Simulation summary

rVV10 run on SnTe4Zr (space group P2/m, #10) finished: volume per atom = 33.1 Å^3/atom